Computed values

Crystal, Symmetry, System, Functional, Remark, Result
3C-silicon carbide, -, "tantalum hopping between interstitial positions, singly positive", HSE06 hybrid DFT, "r2SCAN's barrier changed by -0.30 eV from the smaller supercell to the larger, so it may not be converged in the cell's size; In r2SCAN, at the lowest form, the triplet lies only +0.33 eV from the closed shell before it relaxes, and it has a path only in the smaller cell", migration energy (Em) for three-dimensional transport 1.28 eV
yttrium zirconium sulfide Y2ZrS5, Pnma, "(110) face, terminated by S over 2 S", r2SCAN meta-GGA, -, outward displacement of the outermost S atoms relative to the slab centre -0.05 angstrom
ZnBeGe2As4, I-42m, "aluminum incorporated on the germanium sublattice (Al_Ge), in the growth that favours it most", r2SCAN with HSE06 band edges, -, E_form at the VBM (q = 0) 0.40 eV; E_form at the VBM (q = -1) 0.42 eV
cubic boron arsenide, F-43m, vacancy–silicon defect pair (V_B–Si_As), r2SCAN meta-GGA, -, acceptor ionization energy (0/−) 0.38 eV; E(−/2−) - E_VBM 0.79 eV